Simulation summary

amorphous In-Ga-Zn-O (In:Ga:Zn = 5:1:6), O atom (bonded to 2 In and 1 Ga; 2.95 Å from the defect) at an O vacancy with one H 2.7 Å away (charge -1; as H on metal; the missing O was bonded to 2 In and 2 Zn; the metals nearest to the vacant site are In at 1.7 Å, Zn at 1.9 Å, In at 2.0 Å, Zn at 2.7 Å and Ga at 3.6 Å) by r²SCAN (remark: not checked against measurements; a learned potential made the glass; it may ionize in a larger cell; metals trap two of the electrons, and in HSE06 such forms are almost never as stable as charge +1; without the cell's charged background, about 0.2 eV higher per unit of positive charge; with the core hole its sign may differ) → initial-state oxygen 1s core-electron binding energy minus its mean value in the film without defects 0.35 eV, O 1s BE shift (initial state only, same atom, defective minus pristine) 0.06 eV
wurtzite-structure AlN containing 25 at.% strontium and 25 at.% tin relative to total cations, zero external stress, random alloy modelled by one Al24Sr12Sn12N48 SQS by r2SCAN+rVV10 (remark: the gap is narrow, which makes responses unsure) → effective polar phonon frequency perpendicular to c 452 cm^-1, effective polar optical phonon frequency parallel to the c axis 411 cm^-1
Si0.5Ge0.5(100)-(2×1), with one H on each dimer atom, one impact of a neutral 25 eV Ar atom, incident along the normal, aimed at a point 0.1 Å from the highest Si atom, on a line that passes 0.50 Å from H 1.4 Å above the top and 0.10 Å from Si at the top, slab at 0 K by RPBE on r2SCAN geometries (remark: not checked against measurements; a longer run might end differently; not converged with the k-mesh; one trajectory, not a mean) → net impact-induced energy change after slab relaxation, counting departed species at rest and taking the unimpacted slab plus free projectile as zero 6.01 eV
cubic OsAl (Pm-3m), Au dissolved, chemical-potential range limited by precipitation of the pure elements or by vacancies forming spontaneously, without other compounds as competing phases by PBEsol on r2SCAN geometries (remark: the same calculation in r2SCAN missed its lab check; this route is in doubt) → equilibrium activation energy Q for diffusion via Os vacancies in the Os-rich limit, measured from its lowest-energy site 4.38 eV, activation energy for Al-vacancy-mediated diffusion at equilibrium under Os-rich conditions, referenced to the most stable site 8.44 eV, activation energy for Os-vacancy-mediated diffusion at equilibrium under Al-rich conditions, referenced to the most stable site 3.67 eV, equilibrium activation energy Q for diffusion via Al vacancies in the Al-rich limit, measured from its lowest-energy site 10.56 eV